First-principles data

* the aqueous cleavage of the Si-N bond of Si(NH2)2(OH)-NHSiH3 (a cluster model of silicon nitride) by HF2⁻, 2 further explicit waters, etchant at 1 mol/L, associative path: DLPNO-CCSD(T)/CBS//B3LYP-D4 plus ωB97M-V/SMD solvation (remark: this method missed its lab check) Gibbs free energy of association of the separated reactants into the reactant complex at 25 °C 23.0 kJ mol⁻¹, free energy of the Si–F bond-forming transition state TS1 relative to the isolated reactants at 25 °C 49.8 kJ mol⁻¹, ΔG(INT1, adduct) at 25 °C relative to separated reactants -29.9 kJ mol⁻¹, Gibbs energy of the Si–F bond-forming transition state (TS2) at 25 °C measured from the reactants at infinite separation 39.6 kJ mol⁻¹, Gibbs free energy change from the separated reactants to the second intermediate, an adduct, at 25 °C 13.2 kJ mol⁻¹, ΔG(TS3, H transfer) vs. separated reactants at 25 °C 35.3 kJ mol⁻¹